Computed values

formula & case & method & remark & ΔE$_B$(Ta 4f7/2) relative to the substrate line [eV] \\
\hline
structurally distorted (100)-oriented cubic TaN with a bare surface & surface Ta atom (bonded to 5 N, and to Ga of the adsorbate; 0.7 Å below the adsorbate-free surface's top heavy atom) beside reacted GaCl3 (split into Cl2Ga (on Ta) and Cl (on Ta)), adsorbate coverage of 0.65 per nm² & PBEsol ΔSCF on r²SCAN+rVV10 geometries & its lab check passed, but had no case like this; the thin slab distorts; the surface is metastable, as it has a lower form; the slab is probably too thin, so it may be 0.4 eV off; other products may be lower & -0.37 \\